wurtzite CdS(11-20) surface (space group P6_3mc, no. 186), 4.2 Å thin film | PW91 | VBM depth below vacuum 6.2 eV [measured: CdS (P63mc): ionisation energy 7.21 eV]